{"formula": "SnZnCu₂TeSe₃", "sg": "Cm", "case": "share: 10", "xc": "HSE06 with 10% exact exchange", "HSE06 band gap with 10% exact exchange [eV]": 0.00}